First-principles data

Q: What does optPBE-vdW give for Ga3AsN2 (space group No. 156)?
A: The density of states within about 0.2 eV of the Fermi energy is 0.131 states/eV per atom.

Q: What does HSE06 hybrid DFT give for Zr2CN4 (space group P-3m1)?
A: The calculated energy band gap is 3.04 eV.

Q: What does HSE06 hybrid DFT give for PtZn2SrGe (space group No. 107)?
A: The density of states within about 0.2 eV of the Fermi energy is 0.300 states/eV per atom.

Task: estimate the r2SCAN meta-GGA result for Rh3Pt3Au2Zn4 (space group I4/mmm) (-2.4% uniaxial strain along [001]).
Answer: density of states within about 0.4 eV of the Fermi energy 0.632 states/eV per atom, elastic strain energy 1.493 meV per atom and uniaxial stress σ (positive in tension) -1.430 GPa